Calculated properties

Formula	Symmetry	Functional	Remark	Minimum optical phonon frequency ω_min at the Γ point (imaginary modes negative) [cm⁻¹]
WVO4	Cmmm	PET-OMat-S (machine-learned potential)	doubtful: it relaxed to a cell whose proportions differ from the given one's by over 8%	153.6
In4P3As	Cm	PET-MAD-S 1.6 (machine-learned potential)	-	51.88